Crystal; Symmetry; Theory; V/N [A^3/atom]
ReFe2Si; Fm-3m; OFR2; 11.7